An O atom (bonded to 2 In and 1 Zn; to 2 In and 2 Zn without the defect; 2.97 Å from the defect) at interstitial H (charge +1; as a hydroxyl; nearest metals Zn at 2.6 Å, In at 2.7 Å, In at 2.8 Å, Ga at 3.2 Å and Ga at 3.2 Å) in amorphous InGaZnO4 of low density (5.53 g/cm³) was studied in r²SCAN (remark: such values missed their lab check; a learned potential made the glass; includes a lasting rearrangement of the glass), where its ¹⁷O QCC (C_Q) equals -4.72 MHz and its EFG asymmetry parameter η equals 0.72.